First-principles data

With DFT (PBE), we obtain for MgPbS₂ [P4/mmm] (remark: doubtful: it includes the strain energy of another functional's geometry) a ΔE_mix vs. Fm3̄m PbS and Fm3̄m MgS of 177.1 meV/atom.